Simulation summary

HISS gives interstitial H near the interface of Si2N2O on Si(001) (0.5 Å into the Si from interface 1, bonded to 1 Si at charge +1, bonded to 1 Si at charge -1, Fermi level at the VBM of Si, against H2 molecules) (remark: one site in one model; includes a wider rearrangement of the stack; not checked against measurements) a formation energy (q = +1) of -0.38 eV. hybrid DFT (HSE06) predicts that the tin-aluminum pair (Sn_Hf–Al_Hf) in baddeleyite-type hafnium oxide (charge 0, spin 1/2, about C1 symmetry, nucleus: Sn with 7 O at 2.03 to 2.37 Å, part of the defect, 2.28 Å from the atom with the most spin) (remark: a lower, rearranged state exists; the isotropic part lacks core polarization) has an a_iso(¹¹⁹Sn) of 74.8 MHz and an anisotropic part (A∥ − a)/2 of the ¹¹⁹Sn hyperfine interaction of 4.11 MHz. optB88-vdW//rev-vdW-DF2 predicts that the reaction Ir(C2H4)2(Cp)* → Ir(C2H4)2* + (Cp)* on Ir(111) precovered with 3.7 NH per nm² (lateral cell area: 1.61 nm²) (remark: the same calculation in rev-vdW-DF2 missed its lab check on clean surfaces' barriers; the layer has a lower arrangement that the search missed; the search may have missed a lower arrangement of the layer; a lower path, on which other bonds change too, may exist; the clean surface's value is doubtful; the saddle is mainly another motion than the bond's breaking; it binds differently on the clean surface) has a change in transition-state energy from the clean surface, with both energies relative to the gas of 1.06 eV. DFT (r2SCAN) gives an O atom (bonded to 4 In; 2.89 Å from the defect) at interstitial H (charge -1; as a hydroxyl; nearest metals Zn at 2.4 Å, Zn at 2.4 Å, In at 2.6 Å, In at 2.7 Å and Ga at 3.1 Å) in amorphous oxide with a metal composition of In:Ga:Zn = 5:1:6 (remark: not checked against measurements; a learned potential made the glass; it may ionize in a larger cell; metals trap two of the electrons, and in HSE06 such forms are almost never as stable as charge +1; without the cell's charged background, about 0.2 eV higher per unit of positive charge; with the core hole its sign may differ) an initial-state O 1s core-level shift (CLS) from the mean O binding energy in the defect-free film of 0.10 eV and an initial-state O 1s core-level binding energy shift relative to the same atom in the defect-free structure of -0.32 eV.